crystal, symmetry, theory, remark, result, observed
LiV2OF7, C2/m, r²SCAN+U+rVV10, -, shear modulus of elasticity 59 GPa; elastic modulus (E) 141 GPa, -
(111) Pb2TiReO6 surface, C2/m, r2SCAN, -, E_surf 1.0 J/m^2, -
Fe2PdS4, Cmmm, r²SCAN+rVV10, -, D_calc 4.73 g/cc; E_hull (compound itself excluded from the hull) 85 meV atom⁻¹; atomisation energy per atom 4.25 eV per atom; density of states at the Fermi energy 0.46 per eV per atom, -
Li2Mg2Ni2IrO8, Cmm2, r²SCAN+U, -, atomic volume 10 Å³ per atom, -
NiFe5In6O18, P-62m, r²SCAN+U+rVV10, -, atomic volume 12 Å³ per atom, -
Mn2MoO6, P2/c, r²SCAN+U, -, ΔE_f -2.0 eV per atom, -
HfMnSiH, P4/nmm, r2SCAN, -, shear modulus of elasticity 101 GPa; elastic modulus (E) 252 GPa, -
MgCoCuZn2As3, P2_1/m, r²SCAN+rVV10, -, atomic volume 17 Å³ per atom, -
GaTi4SbO12, Immm, r²SCANh, -, computed band gap 3.1 eV, -
Ba2CuHgO4, P4/mmm, r2SCAN, -, bulk modulus K 73 GPa, "Ba2CuHgO4 (Hg-1201, P4/mmm): bulk modulus = 69.4 GPa (optimally doped)"
Ga3AlO3, P-3, r2SCAN, -, computed band gap 0.0 eV, -
Ru4C, P2/m, r2SCAN, -, D_calc 11.03 g/cc; E_hull (compound itself excluded from the hull) 80 meV atom⁻¹; atomisation energy per atom 6.48 eV per atom; density of states at the Fermi energy 0.63 per eV per atom, -
Ca3C3Se, P-6m2, r2SCAN, -, ΔE_f -0.8 eV per atom, -
CuO, P42/mmc, r2SCAN, -, computed minimum direct band gap 0.82 eV, -
Ni3Pd5Cu4, P4/mmm, PBEsol, the magnetic order is undecided, largest local moment 0.76 μB; μ_0M_s 0.00 T; magnitude of the spin polarisation of the Fermi-level density of states 0.00 %; energy of the lowest non-ferromagnetic order relative to the ferromagnetic state -1 meV per magnetic atom, -
Ti3Nb2Mn5, R-3m, r2SCAN, -, total magnetic moment per atom 0.3 μB/atom, -